| Crystal | Symmetry | System | Theory | Remark | Result |
|---|---|---|---|---|---|
| Fr3SbTe3 | Pnma, No. 62 | - | HSE06 hybrid DFT | - | calculated min. direct gap 1.90 eV |
| AlTe | R3m, No. 160 | - | HSE06+D3 | - | calculated min. direct gap 2.49 eV; calculated band gap including spin-orbit coupling 1.08 eV; volumetric mass density 4.38 g cm⁻³; signed distance to the hull of all other phases (positive above) 16 meV/atom |
| Rh7PdZn6Te | P4mm, No. 99 | - | r2SCAN meta-GGA | - | mean atomic volume 14.4 Å^3/atom |
| HfZrN2IBr | Pm, No. 6 | carbon replacing nitrogen | the study of a defect (r2SCAN+rVV10, along one configuration coordinate) | - | room-temperature spectral width of the acceptor emission 0.35 eV; defect Huang-Rhys factor S 5.4 |
| ZnBeTe2 | Pna21, No. 33 | - | r2SCAN+rVV10 | - | E_form -0.49 eV atom⁻¹ |
| ZnGeO3 | C2/c, No. 15 | carriers: electrons | HSE06 with spin-orbit coupling where it matters, at 300 K | - | HSE06 electron DOS mass 0.28 m0 |
| Nb4SiS4(210) slab | I4/mcm, No. 140 | - | DFT (PBEsol) | - | E_surf 0.01 J m-2 |
| GdLuSiO5 | P21/c, No. 14 | - | r2SCAN meta-GGA | the magnetic order is undecided | net magnetic moment μ 0.00 μ_B/atom |
| Mg27Te16Se7S4 | R3m | - | r2SCAN+U, scaled to measurement | - | Mn²⁺ emission energy (r2SCAN+U) 2.47 eV |
| TiGe | Pnma, No. 62 | - | DFT (PBEsol) | - | shear modulus μ 80 GPa; elastic modulus (E) 202 GPa |
| KBi3O3SIF(107) slab | P21/m, No. 11 | - | r2SCAN+rVV10 | perhaps lowered by a distortion | E_surf 0.60 J m-2 |
| Heusler HoPd2Pb | - | - | r2SCAN meta-GGA | 4f moments left out | net magnetic moment μ 0.00 μ_B/atom |